Calculated properties

fcc Ir(111) under a graphene monolayer, 102 Å² surface cell by PBEsol + Boltzmann transport (remark: the same calculation in r2SCAN missed its lab check) -> degree of diffuse electron scattering, 1 - p (0 when purely specular) 0.540, (ρ − ρ$_{bulk}$)·d per surface of a thick film 3.18 μΩ cm nm
gas-phase dissociative electron attachment e⁻ + HfEtCl2 → HfEtCl + Cl⁻ by r2SCAN-D4//ωB97X-D3(BJ) (remark: not checked against measurements; the spin-orbit correction may lower a closed shell slightly too much) -> thermochemical threshold E$_{th}$(0 K) 1.87 eV
W(110) (clean surface), reaction Hf(NMe2)4 → C8H23HfN4* + H* (by C-H scission; Hf(NMe2)4 = tetrakis(dimethylamido)hafnium) at a full inhibitor layer of HCOOH (bound by HCOOH → CHO2* + ½ H2; 7.4 per nm²), less one molecule per cell,, 1.48 nm² cell by r2SCAN+rVV10 -> Bader atomic charge of the W atom taking part in the reaction, at the transition state 0.20 e, Bader atomic charge of the C atom taking part in the reaction, at the transition state 0.51 e, Bader atomic charge of the H atom taking part in the reaction, at the transition state -0.34 e
I atom loss from gaseous CHI$_2$ to form CHI by PBE0-D3(BJ)//ωB97X-D3(BJ) (remark: not checked against measurements; a ground state's spin is unsure) -> BDE at 0 K 2.75 eV
TiN(100) (clean surface), reaction Ru(dmbd)(CO)3 → Ru(dmbd)(CO)2* + CO* (Ru(dmbd)(CO)3 = tricarbonyl(2,3-dimethylbutadiene)ruthenium), 1.16 nm² cell by rev-vdW-DF2//r2SCAN+rVV10 (remark: r2SCAN+rVV10 missed its lab check on barriers) -> ΔE‡ (from the adsorbed state) 0.70 eV, energy of the transition state with respect to the separated reactants -0.56 eV
gaseous tetraisopropoxotitanium (Ti(OiPr)4), C atom (bonded to 3 H and C; one of 8 alike), isolated molecule by r2SCAN ΔSCF on r2SCAN+rVV10 geometries -> C 1s CEBE (vs. vacuum, calibrated to one measured line) 290.14 eV, E$_B$(C 1s) − E$_B$(C 1s of C bonded to 4 H in gas-phase CH$_4$) -0.70 eV, C 1s XPS shift due to initial-state effects, relative to C with 4 bonded H neighbors in CH$_4$ vapor 0.18 eV, screening term in ΔE$_B$(C 1s) relative to C bound to 4 H in CH$_4$(g) -0.88 eV
pristine RuAl (110) facet, Cl atom (bonded to Al and 2 Ru of the surface; one of 3 alike) of reacted SiMeCl3 (split into CH3Si (on Al and Ru) and 3 × Cl (on Al and Ru)), coverage 1.00 per nm² by PBEsol ΔSCF on r2SCAN+rVV10 geometries (remark: not checked against measurements; other products may be lower) -> core-level Cl 2p3/2 binding-energy shift (relative to Cl bonded to Si in gaseous SiMeCl3, after adding the adsorbate-free surface's work function) -2.47 eV
diamond cubic Si, vacancy, net spin 0 μB at charge 0 and 1 μB at charge -1 by r²SCAN (remark: the spin is unsure; this method missed its lab check) -> charge-state transition level (0/1−) referenced to the VBM 0.55 eV, charge-state transition level (0/1−) under the CBM 0.22 eV
amorphous Si3N4 with 4.3 NH2 and 4.3 NH per nm², (diethylamino)trimethylsilane adsorbed, 1.16 nm² cell by r2SCAN+rVV10 (remark: not checked against measurements; one patch of a glass that a learned potential made; the slab has a lower form) -> adsorption energy for molecular (undissociated) adsorption, negative if favourable -0.80 eV
tetragonal intermetallic Pt$_2$CdZn (P4/mmm, #123), r2SCAN structure by r2SCAN + Boltzmann transport with a constant mean free path (remark: this method missed its lab check) -> weak-field ordinary Hall coefficient at 295 K with the magnetic field along the a axis 0.243 ×10⁻¹⁰ m³/C, initial slope dρ_H/dB of the ordinary Hall resistivity at 295 K for B ∥ c (negative if electron-like) 3.90 ×10⁻¹⁰ m³/C, ordinary R$_H$ at 295 K (low-field limit, directional average, negative if electron-like) 1.46 ×10⁻¹⁰ m³/C
thermal ALD of Rh on Rh(211) from Rh(CH2CHCH2)3, then O3, doses: 10 Pa for 2 s then 100 Pa for 10 s, with 5 s purges by a mean-field microkinetic model on r2SCAN+rVV10//rev-vdW-DF2 (worse than guessing on published processes) (remark: this model missed its lab check; every site acts as a step edge in the model; the precursor already loosens a ligand as it lands; the model has no sink for the precursor's carbon, so any that stays limits growth; no sign that the precursor is stable; saturation is unsure, as dense layers rebuild the surface; the slab's lower magnetic state isn't used) -> upper temperature limit of the ALD window (scanned from 50 to 400 °C) 400 °C
amorphous indium gallium oxide with an atomic In:Ga ratio of 1:2, Ga atom (neighbours O at 1.88, 1.90, 1.94, 1.97 and 2.19 Å; nearest metal In at 3.12 Å; 3.05 Å from the defect) at an O vacancy holding two H (charge +1; as two H on metals; the missing O was bonded to 1 In and 2 Ga; nearest metals Ga at 1.8 Å, In at 2.4 Å, In at 3.1 Å, Ga at 3.3 Å and Ga at 3.4 Å) by HSE06 on r2SCAN geometries (remark: a learned potential made the glass; this form is never the stable one in HSE06) -> l = 0 component of the spin population in the atom's PAW augmentation sphere -0.001 electrons, on-site p spin magnetisation within the PAW radius -0.001 electrons, spin-up minus spin-down d occupation in the atom's PAW sphere 0.002 electrons